First-principles data

diffusion of the Si self-interstitial along the (110) twin boundary in MnP-type NiSi was studied in DFT-r2SCAN (remark: not checked against measurements; the defect's lowest form includes an antisite, and might come apart), where its defect segregation energy with respect to bulk NiSi (negative = bound) equals -0.63 eV.

diffusion of the Ni self-interstitial along the coincidence interface of Pnma NiSi(010) with two sheets of graphene (matched at 4:21 surface cells, rotated by 12.6°, graphene strained by 2.4% and 1%) was studied in RPBE+D4 (remark: the same calculation in r2SCAN missed its lab check; an idealized interface; its dispersion energy is unsure), where its defect segregation energy with respect to bulk NiSi (negative = bound) equals -1.30 eV.